First-principles data

Tc<sub>2</sub>WSi (space group Fm-3m) by rev-vdW-DF2 => magnetic moment per atom 0.00 μB per atom